We ran DFT-PBEsol on VFe3Se4 (vanadium iron selenide) [P-43m, No. 215] and found that its lowest ω_opt(Γ) (< 0 if imaginary) is 60.29 1/cm.